1. In6N4PAs (space group P3m1), neutral As-on-In antisite (site 5 of 6), 36-atom cell: PBE0 largest spin moment on one atom 0.000 μB
2. nickel germanate (space group Fd-3m), point defect Sn_Ni, doped with 6.25% tin: r2SCAN lattice constant a 8.286 Å, mean distance from the doped site to its 6 nearest neighbours 2.092 Å, change in volume per atom 2.351 %
3. ordered SrS0.25Se0.75 (space group P2/c), point defect V_Sr[0] (next to 1 S and 5 Se), 32 atoms/cell: r2SCAN mean outward shift of the defect site's first shell of neighbours 0.074 Å, largest shift of a host atom 0.173 Å
4. (100)-oriented ZrAl2Si surface (space group I4/mmm), film 7.7 angstroms in thickness: r2SCAN work function 4.4 eV
5. LaRhAsF (space group P4/nmm): r2SCAN+SOC formation energy -2.2 eV per atom
6. (10-10)-oriented BaRh2Sb surface (space group R-3m), film 7.8 angstroms in thickness: r2SCAN mean distance to the nearest neighbour 2.689 Å, distance between the film's outermost nuclei 6.318 Å, shortest distance between two atoms 2.504 Å
7. TiNbZn4 (space group F-43m), point defect V_Zn[0], 24 atoms/cell: r2SCAN mean outward shift of the defect site's first shell of neighbours -0.097 Å, largest shift of a host atom 0.117 Å
8. (010)-oriented RaSrCdSb2 surface (space group Cmc2_1), film 9.4 angstroms in thickness: HSE06 ionization energy 2.7 eV
9. lithium thioantimonate (space group I-42m), point defect W_Sb, on 1 of 8 sublattice sites: r2SCAN lattice constant a 5.647 Å, lattice constant c 10.91 Å, mean distance from the doped site to its 4 nearest neighbours 2.239 Å, change in volume per atom -0.231 %
10. CuBS2 (space group I-42d), point defect In_Cu, on 1 of 10 sublattice sites: GAM (remark: doubtful: it includes the strain energy of another functional's geometry) substitution energy 3.0 eV
11. SrPbTi6O14 (space group Pm): PBEsol electron effective mass 1.85 electron masses
12. HfZrTiVTe8 (space group Cm): v2-sregTM magnetic moment 0.1 μB per atom
13. Sr2AlBiO6 (space group P2_1/c), point defect Sn_Al, on 1 of 4 sublattice sites: PET-MAD-S 1.6+D3(BJ) (machine-learned potential) substitution energy 3.2 eV
14. K2PdS2, film with its surfaces parallel to the (100) planes, thickness ~9 Å, Na replacing the outermost K atoms: PBEsol density of states within about 0.2 eV of the Fermi level 0.178 states/eV per atom
15. NbCo3 (space group Fmmm): r2SCAN magnetic moment 0.7 μB per atom; vs experimental value: NbCo3 (C15, Fd-3m): saturation moment per atom 0.128 μB
16. greenockite (cadmium(II) sulfide), point defect Lu_Cd, on 1 of 18 sublattice sites: r2SCAN lattice constant a 4.185 Å, lattice constant c 6.810 Å, mean distance from the doped site to its 4 nearest neighbours 2.555 Å, change in volume per atom 1.662 %